First-principles data

PET-OMAD-S (machine-learned potential) predicts that PtCuZn4 (#12) has a shear modulus (Hill average) of 35.57 GPa, a Young's modulus (Hill average) of 97.96 GPa, a Poisson's ratio (Hill average) of 0.377, a longitudinal speed of sound in a polycrystal of 4.087 km/s, a transverse speed of sound in a polycrystal of 1.816 km/s and an elastic Debye temperature of 257.2 K.
r2SCAN+D3(BJ) gives C8H8OS2 (P-1) (+1.5% biaxial strain in the (001) plane, other dimensions held) an electron effective mass of 4.97 m_e.